## Mg8LaSb6 (space group R-3), (10-11) surface, 13.3 Å film
SCAN+rVV10 results
density of states within about 0.2 eV of the Fermi energy: 0.341 states/eV per atom

## intermetallic SrCo2Al9 (space group P6/mmm, No. 191), Pt_Co, substituted fraction x = 1/4
HSE06 hybrid DFT results
density of states within about 0.4 eV of the Fermi energy: 0.144 states/eV per atom

## Ti5Se4 (titanium selenide) (space group I4/m, No. 87), Na_Ti (7-fold site), 20% Na substitution
r2SCAN meta-GGA results
density of states within about 0.4 eV of the Fermi energy: 0.763 states/eV per atom

## intermetallic Th5Pb3 (space group P63/mcm, No. 193), Mg_Pb, substituted fraction x = 1/12
HSE06 hybrid DFT results
density of states within about 0.4 eV of the Fermi energy: 0.615 states/eV per atom

## intermetallic IrCuAl2 (space group Cmme, No. 67), Zn_Al (14-fold site), substituted fraction x = 1/24
r2SCAN meta-GGA results
density of states within about 0.4 eV of the Fermi energy: 0.055 states/eV per atom

## As2SO (space group P-1, No. 2)
rVV10 results
computed band gap: 0.00 eV

## pseudowollastonite-type strontium metasilicate, Y_Sr (site 1 of 2), substituted fraction x = 1/6
r2SCAN meta-GGA results
unit-cell edge length a: 12.16 Å
unit-cell edge length b: 7.206 Å
lattice parameter c: 10.80 Å
doped-site bond distance d_avg, averaged over the 8 nearest neighbours: 2.474 Å
change in average atomic volume: -1.449 %

## intermetallic Ti2Rh (space group I4/mmm, No. 139), Ga_Rh, substituted fraction x = 1/9
vdW-DF-cx results
remark: doubtful: it includes the strain energy of another functional's geometry
ΔE_sub: 1.26 eV

## Hf2TiN3 (hafnium titanium nitride) (space group P21/m, No. 11), (100) slab, slab thickness = 16.2 Å
r2SCAN meta-GGA results
density of states within about 0.2 eV of the Fermi energy: 0.394 states/eV per atom

## intermetallic Zr2PdZn2 (space group P4/mbm, No. 127), neutral Zr_Zn, supercell size: 30 atoms
GAM results
density of states within about 0.4 eV of the Fermi energy: 0.748 states/eV per atom

## Zr2N2O (space group C2/m), (100) surface, 9.5 Å film
HSE06 hybrid DFT results
computed band gap: 2.56 eV

## Hg4S3Se (space group Pmn21, No. 31)
PET-OMat-S (machine-learned potential) results
enthalpy of formation: -0.14 eV per atom